DFT results

IrCr₇ [I4/mmm]; WC; theoretical band gap 0.00 eV
Ga₃AlBa₄O₁₀ [Fmm2]; r2SCAN+rVV10; theoretical band gap 1.48 eV